Cu2InAlO4 (space group P-3m1), +1.6% biaxial strain in the (0001) plane, other dimensions held
functional: PBE
theoretical lowest direct band-gap energy E_dir: 1.311 eV

SnGeN2 (space group I-42d), at 4 GPa
functional: PBE
theoretical lowest direct band-gap energy E_dir: 0.681 eV

tetragonal Sn3HfTi2O9 (space group P4mm), lattice fixed to that of Pb3HfTi2O9
functional: RPBE
theoretical lowest direct band-gap energy E_dir: 1.998 eV

In2GaAlO6 (space group P-6m2), -1.5% biaxial strain in the (0001) plane
functional: LDA
theoretical lowest direct band-gap energy E_dir: 2.360 eV